Calculated properties

MoSiC$_2$ (R3m, #160)
functional: PBEsol
atomic volume: 11.5 Å^3/atom